Crystal	Symmetry	Case	Method	Remark	Result
PbSb2Te4	R-3m	(10-14) surface, ending in half a plane of Pb over Te, from the bulk band edges	r2SCAN+rVV10	-	ionisation energy 4.50 eV
β-La2WO6	P212121	Mg incorporated on the La sublattice (Mg_{La}), site 4a at 0.24 0.05 0.17, in the growth that favours it most	r2SCAN with HSE06 band edges	-	energy of formation for net charge +1 with the electron chemical potential at the VBM 0.31 eV; energy of formation for net charge -1 with the electron chemical potential at the VBM 3.20 eV
orthorhombic Y5Ge6	Cmmm	(001)-oriented surface, terminated by a half-occupied layer of Y2Ge4 over Y3Ge2	r2SCAN	-	surface energy σ 1.52 J/m²
tetragonal Ti2VO6	P42/mnm	(100)-oriented surface, terminated by 3 O over Ti2V	r2SCAN+U	-	surface energy σ 0.95 J/m²
monoclinic HfO2	P21/c	Mg on Hf's site next to Nb on Hf's site	HSE06	the host may rearrange around Mg_Hf–Nb_Hf(+1)	(1+/1-) CTL above the VBM 1.12 eV; (1+/1-) CTL below the CBM 4.57 eV
hawleyite (CdS)	-	interstitial S (S_{i})	r2SCAN with HSE06 band edges	-	(2+/1+) CTL above the VBM 0.21 eV; (2+/1+) CTL below the CBM 1.90 eV; (1+/0) CTL above the VBM 0.67 eV; (1+/0) CTL below the CBM 1.44 eV
α-Al2O3	R-3c	Ti on Al's site	HSE06	-	(1+/0) CTL above the VBM 4.02 eV; (1+/0) CTL below the CBM 4.07 eV; (0/1-) CTL above the VBM 6.20 eV; (0/1-) CTL below the CBM 1.90 eV
orthorhombic BaSr2O3	Immm	(103)-oriented surface, terminated by BaSr2O3 over BaSr2O3, from the bulk band edges	r2SCAN	-	ionisation energy 3.42 eV
tetragonal Sr3GeO5	P4/ncc	Eu incorporated on the Sr sublattice (Eu_{Sr}), site 8f at 0.06 0.94 0.25, in the growth that favours it most	r2SCAN with HSE06 band edges	-	energy of formation for net charge +1 with the electron chemical potential at the VBM -2.24 eV; energy of formation for net charge 0 with the electron chemical potential at the VBM 0.42 eV
orthorhombic Sr3GaP3	Cmce	(001)-oriented surface, terminated by Sr over 2 Sr	r2SCAN+rVV10	-	calculated E_g,surf 0.98 eV
monoclinic Cs2KMn3F12	C2/c	(111)-oriented surface, terminated by CsF (out of CsF2) over F, CsF (out of CsF2) and F, from the bulk band edges	HSE06	-	ionisation energy 7.29 eV
AlN	-	O–Zr complex (O_{N}–Zr_{Al})	r2SCAN	-	pair binding energy ((O_{N}-Zr_{Al})²⁺ formed from O_{N}¹⁺ + Zr_{Al}¹⁺, positive if bound) -0.54 eV; pair binding energy ((O_{N}-Zr_{Al})¹⁺ formed from O_{N}¹⁺ + Zr_{Al}⁰, positive if bound) 0.44 eV; pair binding energy ((O_{N}-Zr_{Al})⁰ formed from O_{N}¹⁺ + Zr_{Al}¹⁻, positive if bound) 1.32 eV; pair binding energy ((O_{N}-Zr_{Al})¹⁻ formed from O_{N}¹⁻ + Zr_{Al}⁰, positive if bound) 1.67 eV; pair binding energy ((O_{N}-Zr_{Al})²⁻ formed from O_{N}¹⁻ + Zr_{Al}¹⁻, positive if bound) 1.50 eV
orthorhombic Sr3Rh8B6	Fmmm	(111)-oriented surface, terminated by a half-occupied layer of Rh over Sr and, on the other side, terminated by a half-occupied layer of Rh over B and Sr	r2SCAN	-	avg. surface energy γ_s 1.70 J/m²; mean tensile surface stress averaged over in-plane directions 1.6 N/m
monoclinic MgGeN2	Cm	C incorporated on the N sublattice (C_{N}), site 2a at 0.2 0 0.09	r2SCAN with HSE06 band edges	-	emission FWHM at 300 K for electron capture in charge state 0 0.51 eV
tetragonal Gd2NiO4	I4/mmm	(110)-oriented surface, terminated by a half-occupied layer of O over Gd2NiO2	r2SCAN+U	-	on-site magnetic moment μ of the outermost Gd atoms 6.82 Bohr magnetons; on-site magnetic moment μ of the outermost Ni atoms 1.57 Bohr magnetons
Y3Au2	P4/mbm	(201) surface, ending in Au over Y	r2SCAN	-	surface energy σ 1.09 J/m²
monoclinic La2O(CN2)2	C2/c	(20-1)-oriented surface, terminated by La over N, from the bulk band edges	r2SCAN	-	electron affinity 1.06 eV
quartz (SiO2)	P3221	Hf–Cu complex (Hf_{Si}–Cu_{i})	PBE0	the host may rearrange around Hf_Si–Cu_i(-1); the host may rearrange around Cu_i(-1)	pair binding energy ((Hf_{Si}-Cu_{i})¹⁻ formed from Hf_{Si}⁰ + Cu_{i}¹⁻, positive if bound) 1.01 eV
GdLuO3	Pnma	(110) surface, ending in Gd (out of GdO) over O, O (out of GdO), O, 2 Lu, O, GdO, O, O, GdO and O	r2SCAN	-	unoccupied surface-state position below the conduction band edge 1.44 eV; azimuthally averaged tensile surface stress -0.3 N/m
Cu2CdSiSe4	Pmn21	(120) surface, ending in CuSe over CdSe and Se, from the bulk band edges	HSE06	-	electron affinity 3.86 eV
Be5Te3Se2	I-4m2	(100) surface, ending in Be5Te3Se2 over Be5Te3Se2	r2SCAN	-	unoccupied surface-state position below the conduction band edge 0.27 eV; azimuthally averaged tensile surface stress 0.4 N/m
monoclinic ordered AgGaTe0.5S1.5	C2	(001)-oriented surface, terminated by S over Ga, from the bulk band edges	r2SCAN	-	ionisation energy 6.03 eV
V2O5	Pnma	S on O's site, site 4c at 0.29 0.25 0.88	HSE06	further charges may be stable	(4+/0) CTL above the VBM 2.32 eV; (4+/0) CTL below the CBM 1.24 eV
Ga2SbAs	I-42d	As vacancy	r2SCAN+rVV10 with HSE06 band edges	-	zero-phonon line energy E_ZPL for capture of an electron by the defect with charge +1 0.58 eV; lattice relaxation energy for electron capture by the +1 charge state 0.50 eV; mean phonon energy of the q → q − 1 electron-capture transition with q = +1 10 meV; lower-bound estimate of the Huang–Rhys parameter S for electron trapping in charge state +1 48.5; classical ΔE_b for nonradiative electron capture at charge +1 0.00 eV
monoclinic LiH2PO2	C2/m	-	r2SCAN+rVV10	-	calculated monolayer energy gap 6.11 eV
monoclinic Pr2Ni5B4	C2/m	(20-1)-oriented surface, terminated by B over Pr	r2SCAN	-	out-of-plane displacement of outer boron atoms (positive away from the slab centre) -0.13 Å
MgAl2O4 spinel	-	O-site vacancy (V_{O})	r2SCAN with HSE06 band edges	further charges may be stable	emission FWHM at 300 K for electron capture in charge state +2 0.79 eV
triclinic C22H24O16Pr2	P-1	-	r2SCAN+rVV10	4f levels left out	E_exfol 23.5 meV/Å²; exfoliation energy 26 meV atom⁻¹; ionisation energy of the monolayer 6.45 eV; monolayer electron affinity 2.57 eV
ullmannite-type IrSbSe	P213	(210)-oriented surface, terminated by Sb over Ir	r2SCAN	-	electron work function 4.83 eV
PtGeSeS2	C2/m	(001) surface, ending in S over Ge, from the bulk band edges	HSE06	-	ionisation energy 6.28 eV
titanite-type CaGe2O5	C2/c	Ca on Ge's site, site 4a at 0 0 0	r2SCAN with HSE06 band edges	-	number of unpaired electrons (q = -1) 1; number of unpaired electrons (q = -2) 0.00
hexagonal Y2O2S	P-3m1	Cr on Y's site	HSE06	-	(1+/0) CTL above the VBM 1.13 eV; (1+/0) CTL below the CBM 3.01 eV; (0/1-) CTL above the VBM 1.69 eV; (0/1-) CTL below the CBM 2.45 eV; (1-/2-) CTL above the VBM 4.12 eV; (1-/2-) CTL below the CBM 0.02 eV